## monoclinic hafnium oxide, H–Si complex (H(i)–Si(Hf)), charge 0, spin 1/2, about C1 symmetry
PBEsol on HSE06 geometries results
remark: this charge is never the stable one
N↑ − N↓ summed over all H atoms: 0.22 electrons
N↑ − N↓ summed over all Hf atoms: 0.04 electrons
N↑ − N↓ summed over all O atoms: 0.39 electrons
N↑ − N↓ summed over all Si atoms: 0.35 electrons

## monoclinic zirconia (No. 14), H interstitial (H(i)), charge 0, spin 1/2, about C1 symmetry
HSE06 results
remark: this charge is never the stable one
N↑ − N↓ summed over all H atoms: 0.01 electrons
N↑ − N↓ summed over all O atoms: 0.30 electrons
N↑ − N↓ summed over all Zr atoms: 0.69 electrons